Simulation summary

At the r2SCAN level, LiYbW2O8 (P2/c) shows an electron density-of-states effective mass of 22 m₀, a conduction band effective density of states Nc at 300 K of 2.5e+21 cm^-3, an energy difference from the first conduction band to the next with the same spin of 0.00 eV, an effective mass of holes of 14 m₀, a hole density-of-states effective mass of 8.5 m₀ and an effective valence band density of states (300 K) of 6.2e+20 cm^-3.
According to r2SCAN, Zr3FeAl3Sn2 (P-62m, #189) has a formation enthalpy of -0.44 eV per atom.
At the r2SCAN level, Ca3Ga4Al7 (C2/m, #12) shows a compression modulus of 64 GPa.
According to r2SCAN, BaSnGe3O9 (P-6c2, #188) has a main component Vzz of the EFG tensor at Ge of 7.02 ×10²¹ V/m², a (Vxx − Vyy)/Vzz at the Ge site of 0.64, a Ge quadrupolar coupling constant CQ (absolute value) of 33.3 MHz and a highest Ge NQR frequency of 5.36 MHz.
According to r2SCAN, TlAsF6 (R-3) has a main component Vzz of the EFG tensor at F of 19.6 ×10²¹ V/m² and a (Vxx − Vyy)/Vzz at the F site of 0.08.
At the r2SCAN level, Sr4ZnRe2O12 (R-3m) shows a Re quadrupolar coupling constant CQ (absolute value) of 204 MHz and a highest Re NQR frequency of 61.1 MHz.
According to r2SCAN+rVV10, Tl3Pu2TiTe6 (C2/m, #12) has a number of 6s electrons per thallium atom in filled states of 1.9, an occupied Tl 6s band center relative to the valence band maximum of -5.29 eV, a number of 6p electrons per thallium atom in filled states of 1.0, a number of 6d electrons per plutonium atom in filled states of 2.1, a number of 5f electrons per plutonium atom in filled states of 5.4 and an occupied Pu 5f band center relative to the valence band maximum of -1.10 eV.
At the r2SCAN level, NaLiUSe3 (C2/m, #12) shows a modulus of the U atomic spin moment with SO coupling of 1.89 μ_B and a total ms (with SOC) of 1.89 μB per formula unit.
At the r2SCAN level, YFe2B2 (I4/mmm, #139) shows a compression modulus of 142 GPa.
According to r2SCAN, RuZnGe4 (I4/mcm, #140) has a C_abs/V of a small sphere in water (400–700 nm) of 7.7 μm²/μm³ and a C_abs/V of a small sphere in water (700–1350 nm) of 1.7 μm²/μm³.
According to r2SCAN shifted to the HSE06 gap, melilite-type Sr2MgGe2O7 has an E_onset (direct absorption, α = 1/μm) of 5.59 eV, a calculated absorption onset relative to the band gap of 0.10 eV, an E_onset (direct absorption, α = 10/μm) of 6.19 eV, a direct absorption coefficient at 589 nm of 0.00 per μm and an ideal solar cell efficiency for a 0.5 μm thick absorber with direct absorption only of 0.0 %.
At the r2SCAN level, Mn4Al13Si4 (F-43m, #216) shows an average Bader charge of Mn of -2.08 e, an average Bader charge of Al of 1.10 e and an average Bader charge of Si of -1.49 e.
According to r2SCAN, Hf3ZrN4 (P63/mmc) has a main component Vzz of the EFG tensor at Zr of 1.65 ×10²¹ V/m², a (Vxx − Vyy)/Vzz at the Zr site of 0.00, a Zr quadrupolar coupling constant CQ (absolute value) of 7.03 MHz and a highest Zr NQR frequency of 2.11 MHz.
According to r2SCAN, Co4AlSe8 (F-43m, #216) has an average Bader charge of Co of 0.59 e, an average Bader charge of Al of 2.18 e and an average Bader charge of Se of -0.57 e.
According to r2SCAN+rVV10, SbTeI (C2/m, #12) has an elastic constant C44 of 6.5 GPa, an elastic constant C55 of 9.2 GPa, an elastic constant C66 of 10.2 GPa, an elastic constant C15 of 1.4 GPa, an elastic constant C25 of 2.4 GPa and an elastic constant C35 of 2.0 GPa.
According to r2SCAN+rVV10, BaIr2F12 (P-1, #2) has a main component Vzz of the EFG tensor at Ba of -4.59 ×10²¹ V/m², a (Vxx − Vyy)/Vzz at the Ba site of 0.77, a Ba quadrupolar coupling constant CQ (absolute value) of 26.2 MHz and a highest Ba NQR frequency of 14.3 MHz.
According to r2SCAN, SrCo4In2Ge4 (I-42m, #121) has a main component Vzz of the EFG tensor at Sr of -0.97 ×10²¹ V/m², a (Vxx − Vyy)/Vzz at the Sr site of 0.00, a Sr quadrupolar coupling constant CQ (absolute value) of 7.18 MHz, a highest Sr NQR frequency of 1.20 MHz, a main component Vzz of the EFG tensor at Co of -4.06 ×10²¹ V/m² and a (Vxx − Vyy)/Vzz at the Co site of 0.01.
According to r2SCAN, SrCu2P4 (Fddd, #70) has a ⟨V_Bader⟩(Sr) of 18.9 Å3, a ⟨V_Bader⟩(Cu) of 14.0 Å3 and a ⟨V_Bader⟩(P) of 19.9 Å3.
At the r2SCAN level, Nb3MoMn2 (P4/mmm, #123) shows a Nb 4d PDOS at EF (states/eV/Nb atom) of 0.47, a Mo 4d PDOS at EF (states/eV/Mo atom) of 0.36 and a Mn 3d PDOS at EF (states/eV/Mn atom) of 0.55.
According to r2SCAN+rVV10, AsS2 (P2_1, #4) has an elastic constant C46 of -1.3 GPa.
At the r2SCAN level, LaSF (P6_3/mmc, #194) shows an E_above_hull of 30 meV atom⁻¹, a cohesive energy (E_coh) of 6.02 eV per atom and a mass per unit volume of 5.36 g/cc. Measurements on LaSF (tetragonal PbFCl type, P4/nmm) find a density of 5.581 g/cm³ (X-ray density).
At the r2SCAN+U level, beta-RbMnCl3·2H2O shows an electron density-of-states effective mass of 0.46 m₀, a conduction band effective density of states Nc at 300 K of 7.8e+18 cm^-3, an energy difference from the first conduction band to the next with the same spin of 0.11 eV, an effective mass of holes of 37 m₀, a hole density-of-states effective mass of 13 m₀ and an effective valence band density of states (300 K) of 1.2e+21 cm^-3.
At the r2SCAN+rVV10 level, CaGe3Cl8 (Cm, #8) shows a main component Vzz of the EFG tensor at Ca of -1.06 ×10²¹ V/m², a (Vxx − Vyy)/Vzz at the Ca site of 0.27, a Ca quadrupolar coupling constant CQ (absolute value) of 1.05 MHz and a highest Ca NQR frequency of 0.223 MHz.
According to r2SCAN+rVV10, ZrMo2O8 (P-31c) has an E_above_hull of 29 meV atom⁻¹, a cohesive energy (E_coh) of 6.24 eV per atom and a mass per unit volume of 4.05 g/cc. As measured, ZrMo2O8 (monoclinic, C2/c) has a density of 4.771 g/cm³ (powder, X-ray density, X-ray diffraction).